DFT results

When the reaction O-H* + HfCp(NMe2)3 → O-Hf(C5H5)(NMe2)2* + HNMe2 (HfCp(NMe2)3 = (cyclopentadienyl)tris(dimethylamido)hafnium) at a full inhibitor layer of (dimethylamino)trimethylsilane (bound by SiMe3(NMe2) + H* → SiC3H9* + C2H7N; 2.5 per nm²), less one molecule per cell, on amorphous HfO2 with 6.7 OH per nm² (1.19 nm² cell) is calculated with r2SCAN+rVV10 (remark: one patch of a glass that a learned potential made), the reacting H-N distance at the transition state is 1.34 Å, the reacting Hf-O distance at the transition state is 4.03 Å, the reacting O-H distance at the transition state is 1.19 Å and the reacting Hf-N distance at the transition state is 2.21 Å.